Calculated properties

At the RPBE//rev-vdW-DF2 level, the surface reaction MoF6(ads) + SiCl3(ads) → MoF5(ads) + SiCl3F(ads) on Si-terminated tetragonal MoSi2(112) (remark: this method puts whole depositions too far uphill) shows a reaction energy (each species adsorbed separately) of 0.28 eV.
At the PBEsol ΔSCF on r²SCAN+rVV10 geometries level, an O atom (bonded to C; one of 2 alike) of intact adsorbed CoCp(CO)2 on bare Rh(111) surface (θ = 1.01 nm⁻²) (remark: not checked against measurements; at best metastable, as a reacted form is lower) shows a core-level O 1s binding-energy shift (relative to O bonded to C in gaseous CoCp(CO)2, after adding the adsorbate-free surface's work function) of -2.62 eV.
According to DD-RSH-CAM, Pb at the Ga position in gallium(III) nitride (remark: this charge state isn't settled) has a distance from the Pb atom to its nearest neighbour, N (charge +1) of 2.11 Å, a displacement of the Pb atom from the lattice site (charge +1) of 0.01 Å, a distance from the Pb atom to its nearest neighbour, N (charge -1) of 2.24 Å and a displacement of the Pb atom from the lattice site (charge -1) of 0.17 Å.
At the transition-state theory on optB88-vdW//r²SCAN+rVV10 level, the reaction Ru(CO)3(tmm·H)* + H2 → Ru(CO)2(tmm·H)(H2)* + CO on hydroxylated monoclinic ZrO2(-111), with 4.5 bridging OH per nm², carrying the product of O-H* + Ru(tmm)(CO)3 → O-Ru(CO)3(tmm·H)* (1.33 nm² surface unit cell, gas-phase pressure of 10 Pa) (remark: not checked against measurements; a lower path may exist; the ligand could probably leave far faster unaided) shows a Arrhenius activation energy of the reaction from the adsorbed state (250 °C) of 0.90 eV, a log10 of the rate constant of the reaction from the adsorbed state in s⁻¹ (250 °C) of 5.5 and a log10 of the reaction probability per collision (250 °C) of -9.7.
According to a collision-limit estimate on r²SCAN-D4//PBE0-D3(BJ), the gas-phase reaction Sn(nBu)Cl3 → SnCl3 + nBu (remark: not checked against measurements) has a log10 of an upper bound on the high-pressure rate constant in s⁻¹ (200 °C) of -7.3, a log10 of an upper bound on the high-pressure rate constant in s⁻¹ (300 °C) of -2.5 and a log10 of an upper bound on the high-pressure rate constant in s⁻¹ (400 °C) of 0.9.
At the r²SCAN+rVV10 level, tetragonal (P42/nmc) HfO2 with Al on 6.25% of the cation sites and compensating vacancies on 1.56% of the O sites (clamped to the polar phase's (001) plane at +1% biaxial strain, in its own lowest orientation, one quasi-random Hf30Al2O63 cell) (remark: the tetragonal cell is distorted, and is tetragonal only on average) shows a volume per cation site of 33.44 Å³ and a mean in-plane stress (positive if tensile) of 3.7 GPa.
At the RPBE//rev-vdW-DF2 level, the reaction CH3CH* → CH3* + CH* on Si-terminated tetragonal WSi2(112) (remark: not checked against measurements; the surface itself rearranges) shows a reaction energy (each species adsorbed separately) of -0.83 eV.
According to HSE06 on r²SCAN geometries, an O atom (bonded to 1 In and 2 Ga; 2.60 Å from the defect) at interstitial H (charge +1; as a hydroxyl; nearest metals Ga at 2.5 Å, Ga at 2.6 Å, In at 2.7 Å, In at 2.8 Å and In at 2.9 Å) in amorphous In-Ga oxide (In:Ga = 2:1) (remark: such values missed their lab check; a learned potential made the glass) has a quadrupole coupling C_Q of ¹⁷O of 4.76 MHz.
At the r²SCAN (VASP) level, Li on Al's site at the coherent twin boundary on (111) in Al (Fm-3m) (relative to its site in the bulk) (remark: not checked against measurements) shows a site energy (0.0 Å from the fault's middle, in hexagonal stacking) of 0.030 eV, a site energy (2.3 Å from the fault's middle, in cubic stacking) of -0.029 eV, a site energy (4.6 Å from the fault's middle, in cubic stacking) of 0.013 eV and a site energy (6.9 Å from the fault's middle, in cubic stacking) of 0.006 eV.
According to DFT-r2SCAN, orthorhombic nickel monosilicide (Pnma) (geometry optimized at the r²SCAN level, axis convention b < a < c) has a product ρλ of resistivity and mean free path (constant mean free path, along a) of 10.6 ×10⁻¹⁶ Ω m², a product ρλ of resistivity and mean free path (constant mean free path, along b) of 13.1 ×10⁻¹⁶ Ω m², a product ρλ of resistivity and mean free path (constant mean free path, along c) of 14.6 ×10⁻¹⁶ Ω m² and a product ρλ of resistivity and mean free path (constant mean free path, from the conductivity's mean over directions) of 12.6 ×10⁻¹⁶ Ω m².
According to DFT-PBEsol, Ga migration by the interstitial mechanism in zinc-blende SiGe (F-43m) (an ordered alloy, path: the lowest for long-range travel, charge +1) (remark: not checked against measurements) has a lowest principal value of the saddle's elastic dipole less the ground state's orientation average (positive if it expands the crystal) of -7.6 eV, a middle principal value of the saddle's elastic dipole less the ground state's orientation average (positive if it expands the crystal) of 6.2 eV and a highest principal value of the saddle's elastic dipole less the ground state's orientation average (positive if it expands the crystal) of 6.2 eV.
At the r²SCAN-D4//ωB97X-D3(BJ) level, the gas-phase dissociative electron attachment e⁻ + Mo(NtBu)2Cl → Mo(NtBu)Cl + NtBu⁻ (remark: not checked against measurements) shows a thermochemical threshold energy at 0 K of 4.13 eV.
According to ωB97M-V/SMD//B3LYP-D4, aqueous Sn-O scission with HF as the etching species (Sn(OH)3-OSn(OH)3 cluster for SnO2) (no further explicit waters, etchant at 1 mol/L, a path on which the metal first binds the new group) (remark: this method missed its lab check; the metal has fewer neighbors than in many solids, so may react far more easily than its film; the metal may hold too few waters; ωB97M-V's barriers on metals are below measured ones; forms with a further bridge, which can be much lower, were left out) has a Gibbs energy barrier at 25 °C (largest rise from the reactants or any minimum reached first) of 66.4 kJ/mol and a log10 of the Eyring rate per bond in s⁻¹ (25 °C, 1 mol/L of etchant) of 1.2.
At the PBEsol on r²SCAN+rVV10 geometries level, a metal-ferroelectric-metal stack of (001)-oriented P4mm KNbO3 and Au(001) electrodes at zero bias (17 cation planes thick, ending in NbO2, fcc Au strained to fit the film, abrupt single-domain model) (remark: not checked against measurements; sensitive to the k-mesh; carriers spilled into the film in r2SCAN+rVV10, so barriers and fields reflect a pinned band edge, not the interface) shows an out-of-plane electric field in the film (negative if it opposes the polarization) of -0.1 MV/cm.
At the RPBE ΔSCF on r²SCAN+rVV10 geometries level, an F atom (bonded to Ti of the surface) of the adsorbed product of the step MoF6 → MoF5* + F* on TiN(100) (clean surface) (θ = 0.86 nm⁻²) (remark: not checked against measurements; the program warned about the relaxation's electronic state; may be in another magnetic state; the product may have lower forms) shows a core-level F 1s binding-energy shift (relative to F bonded to Mo in gaseous MoF6, after adding the adsorbate-free surface's work function) of -6.79 eV.
According to HISS, V_O near the a-SiO2/a-InGaZnO4 interface, model 2 (2.3 Å deep in a-InGaZnO4, measured from interface 1) (remark: one site in one model; a metastable level in HSE06; includes a wider rearrangement of the stack; the same calculation in HSE06 missed its lab check) has a transition level above valence band of amorphous InGaZnO4 (+1/0) of 2.35 eV.